Simulation summary

We ran PBEsol on HfTiSi4 (Amm2) (+2.4% uniaxial strain along [100]) and found that its longest Si–neighbour distance in the first coordination sphere is 2.773 angstrom and its average Poisson strain is -0.632 %.
We ran PBEsol on E-phase TiNiSi (-0.5% (010) biaxial strain) and found that its longest Si–neighbour distance in the first coordination sphere is 2.609 angstrom and its strain perpendicular to the (010) plane is 0.469 %.
When orthorhombic ordered Ge0.5Si2Sn0.5C2 (Imm2) (+1% (001) biaxial strain) is calculated with PBE, the longest Si–neighbour distance in the first coordination sphere is 1.964 angstrom and the strain perpendicular to the (001) plane is -0.673 %.
When orthorhombic ordered Zr0.5Ti0.5WSi2 (Pmm2) (under 4 GPa) is calculated with r2SCAN, the longest Si–neighbour distance in the first coordination sphere is 3.178 angstrom and the relative change in volume ΔV/V_0 is -2.415 %.
When orthorhombic tridymite (SiO2) (C2221) is calculated with PBE, the longest Si–neighbour distance in the first coordination sphere is 1.627 angstrom.
We ran PBEsol on Ni2GeSi (P21) (-2% biaxial strain in the (001) plane) and found that its longest Si–neighbour distance in the first coordination sphere is 2.963 angstrom and its strain perpendicular to the (001) plane is 3.402 %.
We ran r2SCAN on Ge2Si3 (C2/m) (+1% biaxial strain in the (001) plane) and found that its longest Si–neighbour distance in the first coordination sphere is 2.422 angstrom and its strain perpendicular to the (001) plane is -0.564 %.
We ran PBEsol on orthorhombic ordered Ge0.25Si0.75 (Pmm2) (under 3 GPa) and found that its longest Si–neighbour distance in the first coordination sphere is 2.374 angstrom and its relative change in volume ΔV/V_0 is -3.132 %.
When YbScSi2 (Amm2) is calculated with PBE, the longest Si–neighbour distance in the first coordination sphere is 2.426 angstrom.
We ran PBEsol on monoclinic GeSi3C (Cm) (+3% (001) biaxial strain) and found that its longest Si–neighbour distance in the first coordination sphere is 2.400 angstrom and its strain perpendicular to the (001) plane is -2.164 %.
When C54 TiSi2 (Fddd) (under 8 GPa) is calculated with PBEsol, the longest Si–neighbour distance in the first coordination sphere is 2.718 angstrom and the relative change in volume ΔV/V_0 is -4.637 %.
We ran PBE on monoclinic ordered Sn0.2Ge0.1Si0.7 (Cm) (+1% (010) biaxial strain) and found that its longest Si–neighbour distance in the first coordination sphere is 2.639 angstrom and its strain perpendicular to the (010) plane is -0.455 %.
We ran PBEsol on orthorhombic ordered Zr0.125Ti0.875Si (Pmmm) (-1% axial strain in the [100] direction) and found that its longest Si–neighbour distance in the first coordination sphere is 2.837 angstrom and its average Poisson strain is 0.294 %.
When monoclinic Si (C2/m) (+1.2% axial strain in the [100] direction) is calculated with PBEsol, the longest Si–neighbour distance in the first coordination sphere is 2.417 angstrom and the average Poisson strain is -0.263 %.
We ran PBE on orthorhombic ordered Ge0.125Si0.875 (Cmm2) and found that its longest Si–neighbour distance in the first coordination sphere is 2.454 angstrom.
When orthorhombic CoNiSi2 (Pmc2_1) (-1.5% (010) biaxial strain) is calculated with PBE, the longest Si–neighbour distance in the first coordination sphere is 2.580 angstrom and the strain perpendicular to the (010) plane is 1.345 %.
We ran PBE on LaPtInSi2 (Pmm2) (+2% uniaxial strain along [100]) and found that its longest Si–neighbour distance in the first coordination sphere is 2.711 angstrom and its average Poisson strain is -0.727 %.
We ran PBEsol on Pt2GeSi (Pmn21) (at 5 GPa) and found that its longest Si–neighbour distance in the first coordination sphere is 2.579 angstrom and its relative change in volume ΔV/V_0 is -2.560 %.
We ran PBEsol on orthorhombic TaTi3Si4 (Pmmm) (-1% axial strain in the [001] direction) and found that its longest Si–neighbour distance in the first coordination sphere is 2.888 angstrom and its average Poisson strain is 0.458 %.
We ran PBEsol on orthorhombic HfGeSi2O8 (Imm2) (-2% (001) biaxial strain) and found that its longest Si–neighbour distance in the first coordination sphere is 1.946 angstrom and its strain perpendicular to the (001) plane is 1.285 %.
When monoclinic ordered Sn0.25Ge0.25Si0.5O2 (Pm) (+1.5% (001) biaxial strain) is calculated with PBEsol, the longest Si–neighbour distance in the first coordination sphere is 1.877 angstrom and the strain perpendicular to the (001) plane is -1.576 %.
We ran r2SCAN on monoclinic Si8C5Ge3 (Pm) (under 20 GPa) and found that its longest Si–neighbour distance in the first coordination sphere is 1.908 angstrom and its relative change in volume ΔV/V_0 is -11.04 %.
When monoclinic ordered Sn0.5Si0.5O2 (P2_1) (under 3 GPa) is calculated with PBE, the longest Si–neighbour distance in the first coordination sphere is 1.645 angstrom and the relative change in volume ΔV/V_0 is -16.29 %.
We ran PBE on GeSiCSn (Cm) (+1% uniaxial strain along [001]) and found that its longest Si–neighbour distance in the first coordination sphere is 1.866 angstrom.
When monoclinic SnSi2O6 (C2) (+1% axial strain in the [100] direction) is calculated with PBE, the longest Si–neighbour distance in the first coordination sphere is 1.642 angstrom and the average Poisson strain is -0.230 %.
When orthorhombic ordered Si0.5Ge0.5 (Pnma) (+3% axial strain in the [010] direction) is calculated with PBE, the longest Si–neighbour distance in the first coordination sphere is 2.445 angstrom and the average Poisson strain is -0.559 %.
We ran r2SCAN on monoclinic ordered Ge0.625Si0.375 (Cm) (+2% (001) biaxial strain) and found that its longest Si–neighbour distance in the first coordination sphere is 2.441 angstrom and its strain perpendicular to the (001) plane is -1.120 %.
When orthorhombic NbV2WSi8 (Pmmm) (under 8 GPa) is calculated with PBE, the longest Si–neighbour distance in the first coordination sphere is 2.749 angstrom and the relative change in volume ΔV/V_0 is -3.967 %.
When SnGe4Si (Imm2) (-2% biaxial strain in the (001) plane) is calculated with PBEsol, the longest Si–neighbour distance in the first coordination sphere is 2.549 angstrom and the strain perpendicular to the (001) plane is 1.629 %.
When orthorhombic PtNiSi2 (Pmc2_1) (+3.6% axial strain in the [010] direction) is calculated with r2SCAN, the longest Si–neighbour distance in the first coordination sphere is 2.735 angstrom and the average Poisson strain is -1.092 %.
We ran PBE on GeSi2N4 (Cc) (-1.6% uniaxial strain along [010]) and found that its longest Si–neighbour distance in the first coordination sphere is 1.784 angstrom and its average Poisson strain is 0.411 %.
When monoclinic ordered Ge0.3Si0.7 (Cm) (-1.2% axial strain in the [100] direction) is calculated with PBE, the longest Si–neighbour distance in the first coordination sphere is 2.422 angstrom and the average Poisson strain is 0.229 %.